Calculations on ordered Sc1.5Al0.5N in P63/mmc with Boltzmann equation in r²SCAN (remark: without scattering by electrons; metallic, and in good metals electrons carry most of the heat; the lattice part leaves out scattering by electrons, so may be too high) yield a max-to-min anisotropy ratio of the phonon thermal conductivity at 300 K from r²SCAN BTE calculations of 1.67, a smallest principal value of the lattice thermal conductivity tensor at 300 K from the Boltzmann transport equation with r²SCAN of 7.03 W/m-K and a r2SCAN direction-averaged lattice thermal conductivity κL at 300 K of 10.2 W/m-K.